According to hybrid DFT (HSE06), Ti on B's site in BN (F-43m) (charge -1, spin 1, about Td symmetry, nucleus: B with 4 N at 1.53 to 1.57 Å, 5.13 Å from the atom with the most spin, mean of 12 alike) has a quadrupole coupling eQVzz/h of ¹¹B of -0.26 MHz, a field-gradient asymmetry η of 0.58 and a net spin on the atom (in its Voronoi cell) of 0.001 electrons.